r2SCAN predicts that hafnium nitride (HfN) (space group P6₃/mmc, No. 194) has a density of 13.77 g/cm³, an energy above the lowest-energy combination of other phases of 32 meV atom⁻¹, a cohesive energy (E_coh) of 7.46 eV/atom and a D(EF) of 0.27 per eV per atom. As measured, HfN (Fm-3m) has a density of 14 g/cm³ (theoretical density). As measured, HfN (NaCl type, Fm-3m) has a cohesive energy of 7.99 eV per atom.

r2SCAN+U gives Sc2WO6 (space group P42/mnm) a density of 5.82 g/cm³ and an energy above the lowest-energy combination of other phases of 6 meV atom⁻¹.

r2SCAN predicts that ZnAl₂Zr₆N₉ (space group R3m, No. 160) has a density of 6.21 g/cm³, a cohesive energy (E_coh) of 6.44 eV/atom and a D(EF) of 0.197 per eV per atom.

r2SCAN+rVV10 gives lead selenide (PbSe) (space group I4₁/amd, No. 141) a density of 8.35 g/cm³, an energy above the lowest-energy combination of other phases of 36 meV atom⁻¹ and a cohesive energy (E_coh) of 3.54 eV/atom. Measurements on PbSe (Fm-3m) find a density of 8.1 g/cm³ (300 K) and a cohesive energy of 523 kJ/mol, or 2.71 eV per atom (heats of formation).

r2SCAN+rVV10 predicts that Bi2Nb3Te5 (space group P1) has a density of 7.49 g/cm³, an energy above the lowest-energy combination of other phases of 180 meV atom⁻¹, a cohesive energy (E_coh) of 4.06 eV/atom and a D(EF) of 0.35 per eV per atom.

r2SCAN predicts that Sc₃HfAs₄ (space group Pm-3m, No. 221) has a density of 6.31 g/cm³, an energy above the lowest-energy combination of other phases of 7 meV atom⁻¹, a cohesive energy (E_coh) of 5.24 eV/atom and a D(EF) of 0.22 per eV per atom.

vdW-DF-cx gives CuSe2 (space group Pnnm) a density of 6.40 g/cm³, an energy above the lowest-energy combination of other phases of -36 meV atom⁻¹ and a D(EF) of 0.48 per eV per atom.

r2SCAN+rVV10 gives KSrHfWO6 (space group F-43m) a density of 7.50 g/cm³, an energy above the lowest-energy combination of other phases of 40 meV atom⁻¹, a cohesive energy (E_coh) of 6.52 eV/atom and a D(EF) of 0.21 per eV per atom.

r2SCAN gives Sr₂La₃Sb₃O₁₄ (space group R-3m, No. 166) (ISPIN = 1) a density of 6.16 g/cm³ and a cohesive energy (E_coh) of 5.57 eV/atom.

r2SCAN+rVV10 predicts that HgBi₂ (space group P-3m1, No. 164) has a density of 10.64 g/cm³, an energy above the lowest-energy combination of other phases of 59 meV atom⁻¹, a cohesive energy (E_coh) of 1.86 eV/atom and a D(EF) of 0.28 per eV per atom.

r2SCAN gives KCo₂Al₈Si (space group Cmmm, No. 65) a density of 3.24 g/cm³, an energy above the lowest-energy combination of other phases of -11 meV atom⁻¹, a cohesive energy (E_coh) of 3.94 eV/atom and a D(EF) of 0.12 per eV per atom.

PBEsol gives L10 PtHg a density of 19.15 g/cm³ and a D(EF) of 0.27 per eV per atom.

r2SCAN predicts that SrY₂B₁₅H₂ (space group I4/mmm, No. 139) has a density of 3.55 g/cm³, an energy above the lowest-energy combination of other phases of 91 meV atom⁻¹, a cohesive energy (E_coh) of 5.85 eV/atom and a D(EF) of 0.09 per eV per atom.

r2SCAN+rVV10 predicts that boron nitride (BN) (space group P6₃/mmc, No. 194) has a density of 2.17 g/cm³, an energy above the lowest-energy combination of other phases of 14 meV atom⁻¹ and a cohesive energy (E_coh) of 6.94 eV/atom. As measured, it has a density of 2.27 g/cm³ (hexagonal, ceramic, sintered) and a cohesive energy of 6.6 eV per atom (hexagonal).

r2SCAN gives In5GaSn (space group Pbcm) a density of 7.06 g/cm³, a cohesive energy (E_coh) of 2.54 eV/atom and a D(EF) of 0.43 per eV per atom.

r2SCAN+rVV10 predicts that Cu₆HfTaTe₇I (space group R3m, No. 160) has a density of 7.12 g/cm³, an energy above the lowest-energy combination of other phases of 183 meV atom⁻¹ and a cohesive energy (E_coh) of 3.88 eV/atom.

r2SCAN predicts that TiGeAs (space group P4/nmm, No. 129) has a density of 6.52 g/cm³, an energy above the lowest-energy combination of other phases of 129 meV atom⁻¹, a cohesive energy (E_coh) of 4.39 eV/atom and a D(EF) of 0.35 per eV per atom.

r2SCAN gives Cu₂Si₂As₃P (space group Pmn2₁, No. 31) a density of 4.68 g/cm³, a cohesive energy (E_coh) of 3.73 eV/atom and a D(EF) of 0.364 per eV per atom.

r2SCAN predicts that PbTi₂GeO₆ (space group R3, No. 146) has a density of 5.30 g/cm³, an energy above the lowest-energy combination of other phases of 39 meV atom⁻¹ and a cohesive energy (E_coh) of 5.82 eV/atom.

r2SCAN predicts that RhCuAl3 (space group P3m1) has a density of 5.47 g/cm³, an energy above the lowest-energy combination of other phases of 11 meV atom⁻¹, a cohesive energy (E_coh) of 4.65 eV/atom and a D(EF) of 0.21 per eV per atom.

r2SCAN predicts that PtGe2 (space group Fm-3m) has a density of 10.38 g/cm³, an energy above the lowest-energy combination of other phases of 67 meV atom⁻¹, a cohesive energy (E_coh) of 4.75 eV/atom and a D(EF) of 0.37 per eV per atom.

r2SCAN+rVV10 predicts that Sr₂RuH₆ (space group Fm-3m, No. 225) has a density of 4.35 g/cm³, an energy above the lowest-energy combination of other phases of -252 meV atom⁻¹ and a cohesive energy (E_coh) of 3.44 eV/atom. In the lab, it shows a density of 4.25 g/cm³ (fluorite-type metal lattice).

r2SCAN+U predicts that double perovskite barium manganese tungstate has a density of 7.28 g/cm³ and an energy above the lowest-energy combination of other phases of -59 meV atom⁻¹.

r2SCAN gives SrB2O4 (space group Pbcn) a density of 3.35 g/cm³, an energy above the lowest-energy combination of other phases of 7 meV atom⁻¹ and a cohesive energy (E_coh) of 6.56 eV/atom.